DFT results

| formula | symmetry | functional | result |
|---|---|---|---|
| SrIrPdGaSn | P4/nmm | r2SCAN | average Bader charge of Sr 1.42 e; average Bader charge of Ir -0.99 e; average Bader charge of Pd -1.03 e; average Bader charge of Ga 0.22 e; average Bader charge of Sn 0.39 e |
| Hf2TaRu5B2 | P4/mbm | r2SCAN | volume-normalized absorption cross section of a small nanosphere in water (400–700 nm) 6.4 μm²/μm³; volume-normalized absorption cross section of a small nanosphere in water (700–1350 nm) 2.2 μm²/μm³ |